crystal, symmetry, system, functional, remark, result
La2Se3, P21/m, absolute temperature 300 K, r2SCAN+rVV10, -, frequency below which heat is carried in 100 nm grains (50%) 58 cm-1; frequency below which heat is carried in 100 nm grains (90%) 140 cm-1
SrLaCrO4, I4mm, absolute temperature 300 K, r2SCAN+U, -, frequency below which heat is carried in 100 nm grains (50%) 103 cm-1; frequency below which heat is carried in 100 nm grains (90%) 379 cm-1
BaGeN2, Cmce, absolute temperature 600 K, r²SCAN, -, median speed (heat carriers along the best direction) 2.3 km/s; median lifetime (heat carriers along the best direction) 1.5 ps
Y2Ti2O7, C2/m, holes, HSE06+SOC, -, Seebeck coefficient at 300 K (doping 1e+18 per cm³) 622 μV/K; Seebeck coefficient at 300 K (doping 1e+19 per cm³) 424 μV/K; Seebeck coefficient at 300 K (doping 1e+20 per cm³) 238 μV/K; Seebeck coefficient at 300 K (doping 1e+21 per cm³) 120 μV/K
ordered Mg0.5Zn0.5O, P3m1, -, r²SCAN, -, refractive indices for light polarised (across c) 1.856; refractive indices for light polarised (along c) 1.848
ordered WTe1.5Se0.5, Pm, absolute temperature 300 K, r2SCAN+rVV10, "metallic, and in good metals electrons carry most of the heat; the lattice part leaves out scattering by electrons, so may be too high", lattice thermal conductivity 8.0 W/(m K); isotopically pure lattice thermal conductivity 8.2 W/(m K); lattice thermal conductivity in 100 nm grains 4.6 W/(m K); lattice thermal diffusivity 5.2 mm²/s; isochoric heat capacity 1.55 MJ/(m³ K); heat capacity weighted anharmonic linewidth percent of frequency 0.68
Zn2OS, I-42d, -, r²SCAN, -, rms displacement along one axis at 0 K (Zn) 0.045 Å; rms displacement along one axis at 0 K (O) 0.054 Å; rms displacement along one axis at 0 K (S) 0.048 Å
SrRu2Ge2, I4/mmm, -, r²SCAN, -, plasma energy (a) 2.9 eV; plasma energy (c) 2.7 eV
GeSb2Te4, R3m, -, r2SCAN+SOC, "The undoped crystal's own electrons and holes change the coefficient by 10 μV/K or more up to 10¹⁹ per cm³ at 300 K, up to 10²⁰ at 600 K and up to 10²⁰ at 900 K, and the second set's often at heavier doping and lower temperature too. Those values hang on the overlap, and on giving electrons and holes the same relaxation time. r2SCAN can close a real gap. HSE06 gives these bands no gap", "undoped Seebeck coefficient (a, 300 K) 33 μV/K; undoped Seebeck coefficient (a, 600 K) 27 μV/K; undoped Seebeck coefficient (a, 900 K) 13 μV/K; undoped Seebeck coefficient (c, 300 K) 119 μV/K; undoped Seebeck coefficient (c, 600 K) 136 μV/K; undoped Seebeck coefficient (c, 900 K) 95 μV/K"
SrCu2SiS4, I-42m, -, r²SCAN, -, largest longitudinal e 0.33 C/m²; largest longitudinal d 5.1 pC/N; largest shear d 8.9 pC/N; size of hydrostatic d 0.0 pC/N; largest longitudinal g 55.5 mV m/N; largest thickness coupling k2 1.0 %
Mg4SnSi, R-3m, -, r²SCAN, -, mean phonon frequency (Mg) 207 cm-1; mean phonon frequency (Sn) 113 cm-1; mean phonon frequency (Si) 228 cm-1
Ca2MgN2, P21/c, -, r²SCAN, -, rms displacement along one axis at 298 K (Ca) 0.086 Å; rms displacement along one axis at 298 K (Mg) 0.083 Å; rms displacement along one axis at 298 K (N) 0.085 Å